compound; space group; system; method; remark; result
hexagonal TiFe6Ge4Si2; P6/mmm; uniaxially strained by +3% along [1-100], zero transverse strain; DFT (PBEsol); doubtful; "mean NN distance 2.426 Å; shortest Si–X distance (X in the first shell) 2.362 Å; longest Si bond length in the first coordination shell 2.376 Å"
orthorhombic intermetallic LuScNi2Ga4; Amm2; -; MACE-MPA-0 (machine-learned potential); -; V/N 16.1 Å³ per atom